| formula | space group | case | functional | remark | result | experimental value |
|---|---|---|---|---|---|---|
| Al2S3 | Cc | - | r²SCAN | - | c_V(298 K) 0.692 J/(g K) | - |
| triclinic Tb2CuGe4O12 | P-1 | - | r²SCAN | - | highest lattice vibrational frequency 899 cm^-1; highest longitudinal-optic mode frequency at the Brillouin zone centre 896 cm^-1; ⟨ω_ph⟩ 384 cm^-1; Debye temperature from the mean phonon frequency 737 K; largest gap in the phonon spectrum 158 cm^-1; energy of zero-point lattice vibrations 71.4 meV atom⁻¹ | - |
| CdGeP2 chalcopyrite | - | - | r2SCAN + SOC | - | ratio of a-axis electrical conductivity to relaxation time at 900 K without doping 0.0018 ×10¹⁸ per Ω m s; σ_c/τ (undoped, 900 K) 0.0020 ×10¹⁸ per Ω m s | - |
| monoclinic CaAl2SiO6 | Cc | temperature: 600 K | r²SCAN | - | cubic anharmonicity of the forces at classical thermal amplitudes as a percentage of the harmonic term 18; four-phonon percentage of the total scattering rate of heat-carrying phonons 8; wave-like tunneling share of κ_L in percent 23 | - |
| monoclinic PdS2 | C2/m | valence-band holes | HSE06 + SOC | - | (PF/τ)_max (300 K) 7.7 ×10¹⁰ W/(m K² s); (PF/τ)_max (600 K) 21 ×10¹⁰ W/(m K² s); (PF/τ)_max (900 K) 32 ×10¹⁰ W/(m K² s) | - |
| trigonal AgAsSeO6 | P312 | conduction electrons | r2SCAN + SOC | The undoped crystal's own electrons and holes change the coefficient by 10 μV/K or more up to 10¹⁹ per cm³ at 900 K, and the second set's often at heavier doping and lower temperature too. Those values hang on the gap, and on giving electrons and holes the same relaxation time. r2SCAN usually makes a gap too narrow. HSE06 gives these bands a gap of 1.97 eV | (PF/τ)_max (300 K) 2.6 ×10¹⁰ W/(m K² s); (PF/τ)_max (600 K) 7.1 ×10¹⁰ W/(m K² s); (PF/τ)_max (900 K) 13 ×10¹⁰ W/(m K² s) | - |
| hexagonal AgCuGa2O4 | P-6m2 | - | r²SCAN | - | Fröhlich coupling constant α for electrons 0.832; conduction-band polaron binding energy 55 meV; electron effective mass including polaronic renormalisation 0.55 m_0; Fröhlich polaron coupling constant for holes 2.82; binding energy E_pol of a hole polaron 199 meV; hole polaron effective mass 9.2 m_0 | - |
| hexagonal BaCa2Y6O12 | P-6 | conduction electrons | r2SCAN + SOC | - | thermopower at room temperature for a doping level of 1e+18 cm⁻³ -544 μV K⁻¹; thermopower at room temperature for a doping level of 1e+19 cm⁻³ -348 μV K⁻¹; thermopower at room temperature for a doping level of 1e+20 cm⁻³ -169 μV K⁻¹; thermopower at room temperature for a doping level of 1e+21 cm⁻³ -13 μV K⁻¹ | - |
| trigonal WMo2Se4S2 | P3m1 | - | r2SCAN+rVV10 and r2SCAN | - | wavenumber ν̃ of the most intense IR line 291 cm^-1; highest infrared intensity among the vibrational modes 130 km/mol; IR intensity summed over all modes 200 km/mol; highest polar LO phonon frequency 425 cm^-1 | - |
| orthorhombic SrYCuSe2S | Cmcm | - | r²SCAN | - | ε_inf 6.61; ionic contribution to the dielectric constant 8.03; n 2.57; optical anisotropy Δn 0.149; reflectance R (hν < E_g) 0.194; electronic polarizability α_e 21.7 Å³ per formula unit | - |
| tetragonal CdIn2GeAs4 | I-42m | conduction electrons | r2SCAN + SOC | The undoped crystal's own electrons and holes change the coefficient by 10 μV/K or more up to 10¹⁸ per cm³ at 600 K and up to 10¹⁸ at 900 K, and the second set's often at heavier doping and lower temperature too. Those values hang on the gap, and on giving electrons and holes the same relaxation time. r2SCAN usually makes a gap too narrow. HSE06 gives these bands a gap of 0.44 eV | (PF/τ)_max (300 K) 0.41 ×10¹⁰ W/(m K² s); (PF/τ)_max (600 K) 1.5 ×10¹⁰ W/(m K² s); (PF/τ)_max (900 K) 3.3 ×10¹⁰ W/(m K² s) | - |
| trigonal Ac2GeCl2 | P-3m1 | - | r2SCAN+rVV10 | - | root-mean-square displacement of Ac along one axis at 298 K 0.090 angstrom; root-mean-square displacement of Ge along one axis at 298 K 0.089 angstrom; root-mean-square displacement of Cl along one axis at 298 K 0.112 angstrom | - |
| ZnGa2O4 | Imma | - | r²SCAN | - | mean on-site interatomic force constant (IFC) for Zn 180 N/m; mean on-site interatomic force constant (IFC) for Ga 294 N/m; mean on-site interatomic force constant (IFC) for O 226 N/m | - |
| tetragonal Al2SiSe | I-42d | temperature: 300 K | r²SCAN | - | κ_L 18 W m-1 K-1; phonon thermal conductivity of the isotopically pure crystal 19 W m-1 K-1; lattice thermal conductivity κ_L for 100 nm grains 8.5 W m-1 K-1; thermal diffusivity α (lattice only) 12 mm²/s; constant-volume volumetric heat capacity ρc_v 1.54 MJ/(m³ K); C_v-weighted anharmonic phonon linewidth as % of frequency 0.77 | - |
| tetragonal MgBeSn2As4 | I-4 | - | r2SCAN and r2SCAN+rVV10 | - | static k value 13 | - |
| monoclinic BaSnTe2 | P21/c | - | r2SCAN+rVV10 | - | vib. free energy (50 K) 14 meV atom⁻¹; vib. free energy (100 K) 4 meV atom⁻¹; vib. free energy (200 K) -31 meV atom⁻¹; vib. free energy (298 K) -77 meV atom⁻¹; vib. free energy (600 K) -265 meV atom⁻¹; vib. free energy (1000 K) -574 meV atom⁻¹ | - |
| BaGa2Te4 | Cccm | - | r2SCAN+rVV10 | - | vib. free energy (50 K) 19 meV atom⁻¹; vib. free energy (100 K) 12 meV atom⁻¹; vib. free energy (200 K) -17 meV atom⁻¹; vib. free energy (298 K) -58 meV atom⁻¹; vib. free energy (600 K) -228 meV atom⁻¹; vib. free energy (1000 K) -512 meV atom⁻¹ | - |
| CaIn2TiO6 | R3 | - | r²SCAN | - | Fröhlich coupling constant α for electrons 1.51; conduction-band polaron binding energy 116 meV; electron effective mass including polaronic renormalisation 0.63 m_0; mean energy of the longitudinal polar phonons 75 meV | - |
| dugganite-type Pb3Zn3V2TeO14 | - | - | r²SCAN | - | centre wavenumber of the strongest Raman band 865 cm^-1; strongest Raman peak area as % of total spectral area 21; absolute Raman scattering efficiency of the strongest line 320 ×10⁻⁹ per cm per sr; combined scattering efficiency of all Raman-active modes 1500 ×10⁻⁹ per cm per sr; mean ε_∞ 4.18 | - |
| fluorite CaF2 | - | - | r²SCAN | - | static k value 7 | static permittivity 6.8 (at 100 kHz) |
| half-Heusler HfCoSb | F-43m | - | r²SCAN | signs depend on the cell's orientation | piezoelectric stress constant (e14) -0.32 C m⁻² | - |
| Y3Al3Cr2O12 | Ia-3d | - | r2SCAN+U | - | root-mean-square displacement of Y along one axis at 298 K 0.061 angstrom; root-mean-square displacement of Al along one axis at 298 K 0.058 angstrom; root-mean-square displacement of Cr along one axis at 298 K 0.054 angstrom; root-mean-square displacement of O along one axis at 298 K 0.068 angstrom | - |
| monoclinic Na2CS3 | C2/c | valence-band holes | HSE06 + SOC | - | (PF/τ)_max (300 K) 15 ×10¹⁰ W/(m K² s); (PF/τ)_max (600 K) 25 ×10¹⁰ W/(m K² s); (PF/τ)_max (900 K) 32 ×10¹⁰ W/(m K² s) | - |
| beta-Al2TiO5 | Cmcm | - | r²SCAN | - | vib. free energy (50 K) 85 meV atom⁻¹; vib. free energy (100 K) 84 meV atom⁻¹; vib. free energy (200 K) 80 meV atom⁻¹; vib. free energy (298 K) 70 meV atom⁻¹; vib. free energy (600 K) 6 meV atom⁻¹; vib. free energy (1000 K) -132 meV atom⁻¹ | - |
| tetragonal Sr5Sb3F | I4/mcm | temperature: 600 K | r2SCAN+rVV10 | - | phonon thermal conductivity in the a direction inside one 100 nm grain 0.51 W m-1 K-1; κ_L ∥ b (within one 100 nm grain) 0.51 W m-1 K-1; grain-interior phonon thermal conductivity parallel to c at 100 nm grain size 0.49 W m-1 K-1 | - |
| orthorhombic GeO | P212121 | - | r²SCAN | signs depend on the cell's orientation | clamped-ion electro-optic coefficient r41 -0.14 pm/V; clamped-ion electro-optic coefficient r52 -0.18 pm/V; clamped-ion electro-optic coefficient r63 -0.15 pm/V | - |
| orthorhombic ordered In1.5Ga0.5O3 | Cmc21 | - | r²SCAN | has imaginary modes | largest imaginary phonon frequency -72 cm^-1; highest lattice vibrational frequency 709 cm^-1; highest longitudinal-optic mode frequency at the Brillouin zone centre 709 cm^-1 | - |
| monoclinic Y2Ag2Se3S | Cm | - | r²SCAN | - | mean on-site interatomic force constant (IFC) for Ag 43 N/m; mean on-site interatomic force constant (IFC) for Y 104 N/m; mean on-site interatomic force constant (IFC) for Se 100 N/m; mean on-site interatomic force constant (IFC) for S 95 N/m | - |
| W3MoSe4S4 | P3m1 | - | r2SCAN+rVV10 and r2SCAN | - | mean energy of the longitudinal polar phonons 36 meV | - |
| orthorhombic GaVO3 | Cmcm | - | r2SCAN+U | - | vib. free energy (50 K) 74 meV atom⁻¹; vib. free energy (100 K) 74 meV atom⁻¹; vib. free energy (200 K) 67 meV atom⁻¹; vib. free energy (298 K) 54 meV atom⁻¹; vib. free energy (600 K) -19 meV atom⁻¹; vib. free energy (1000 K) -172 meV atom⁻¹ | - |
| hexagonal MoN2 | P63/mmc | - | r2SCAN + SOC | The undoped crystal's own electrons and holes change the coefficient by 10 μV/K or more up to 10¹⁸ per cm³ at 900 K, and the second set's often at heavier doping and lower temperature too. Those values hang on the gap, and on giving electrons and holes the same relaxation time. r2SCAN usually makes a gap too narrow. HSE06 gives these bands a gap of 1.50 eV | intrinsic thermopower at 600 K 394 μV K⁻¹; intrinsic thermopower at 900 K 231 μV K⁻¹ | - |
| monoclinic Yb2Si2O7 | C2/m | temperature: 300 K | r²SCAN | - | median phonon mean free path for heat conduction 54 nm; median group velocity of heat-carrying phonons 3.0 km s⁻¹; median lifetime of heat-carrying phonons 14 ps | - |